NaLi₂Zr₃Rh₃Sn₃ (No. 44), at 3 gigapascals; PET-MAD-S 1.6+D3(BJ) (machine-learned potential); lowest optical phonon frequency at Γ (imaginary shown as negative) 82.11 1/cm
LaAlCl₆ (No. 225); DFT (PBEsol); lowest optical phonon frequency at Γ (imaginary shown as negative) -41.68 1/cm